Be4ZrN4 [C2/c] / r2SCAN / formation enthalpy -1.2 eV atom⁻¹
triclinic gadolinium pyrogermanate [P1, No. 1] / r2SCAN (remark: the magnetic order is undecided) / net magnetic moment μ 0.0 μB per atom
orthorhombic RbAuTiO3 [Imma, No. 74] / HSE06 / calculated band-gap energy 4.0 eV
RaRhAl4 [P4/nbm], (212) surface / r2SCAN / workfunction 3.1 eV
monoclinic Sc5ZrC4 [C2/m, No. 12] / r2SCAN / D_calc 3.85 g/cm3 / energy above the convex hull of competing phases 20 meV atom⁻¹ / cohesive energy E_c 6.29 eV atom⁻¹ / DOS at E_F 0.21 per eV per atom
Er3Cu3Sb4 [I-43d] / r2SCAN / shear elastic modulus 56 GPa / modulus of elasticity 138 GPa
cubic Ba3Bi4O12 [Im-3m, No. 229], (211) slab / r2SCAN / workfunction 4.6 eV
trigonal Li2Ge(OH)6 [P-3, No. 147], (10-10) slab / r2SCAN+rVV10 / surface energy 0.4 J/m²
trigonal Mg3VS4 [P-3m1, No. 164] / r2SCAN+rVV10 (remark: the magnetic order is undecided) / net magnetic moment μ 0.1 μB per atom
tetragonal Y4O4TeF2 [I4/mmm, No. 139] / r2SCAN / net magnetic moment μ 0.0 μB per atom
monoclinic Al2(CN2)3 [C2/m, No. 12], He_i defect / r2SCAN / net cell magnetic moment change ΔM for one added He atom 0.00 μB
triclinic Cu12AsSe5 [P1, No. 1] / PBEsol / D_calc 7.14 g/cm3 / energy above the convex hull of competing phases 36 meV atom⁻¹ / DOS at E_F 0.25 per eV per atom
CaGa2O4 [P21/c] / r2SCAN / bulk modulus B 84 GPa
monoclinic HgZn(SH)SCl [P21/m, No. 11] / HSE06+D3 / calculated lowest direct bandgap 2.62 eV / calculated band gap with SOC 2.61 eV / D_calc 4.89 g/cm3 / energy above the convex hull of competing phases 36 meV atom⁻¹
tetragonal Cs2CuAl4Si2 [I4/mmm, No. 139] / r2SCAN+rVV10 / net magnetic moment μ 0.0 μB per atom
orthorhombic LiCu2PS4 [Pmn21, No. 31] / the study of doping limits (r2SCAN, against HSE06's band edges) / p-type Fermi-level pinning energy above the valence-band maximum -0.70 eV / depth of the n-type pinning level below the bottom of the conduction band 1.26 eV